Calculated properties

α-cristobalite SiO2(101) surface with 4.9 single silanols/nm², etch step (*O)3Si(CF3) + HF(g) → (*O)3SiF + CHF3(g) (HF replacing CF3), periodic slab with a lateral area of 1.63 nm²; HSE06-D3(BJ)//r²SCAN+rVV10 with a ωB97M-V cluster correction (remark: not checked against measurements); binding energy of the reactant to the surface (negative if bound): -0.67 eV; energy of the separated products relative to the separated reactants: -1.82 eV; ΔE_rxn from isolated reactants to adsorbed products (before desorption): -2.07 eV; E_des of the gaseous product: 0.25 eV
silicon (100)-(2×1) with a single hydrogen on each dimer atom, etch step (*Si)2(*SiH)SiH + NH3(g) → (*Si)2SiH(NH2) + *SiH2 (NH3 breaking the Si-Si dimer bond), lateral cell area of 1.18 nm²; RPBE//r²SCAN+rVV10 (remark: not checked against measurements); initial-state adsorption energy E_ads (negative values indicate binding): 0.10 eV; reaction energy from the separated reactants to the product: 0.23 eV